Calculations on Al and In on each other's sites in In2AlN3 (indium aluminum nitride) [Cmc2_1] (charge: 0) with DFT-r2SCAN yield an antisite pair formation energy (nearby sites) of 0.69 eV. Calculations on the (20-1) surface of CsCu2Sc3Te6 (cesium copper scandium telluride) [C2/m] (half a plane of Cs termination above Te, from the bulk band edges) with r2SCAN+rVV10 yield a conduction band minimum below the vacuum level of 3.17 eV.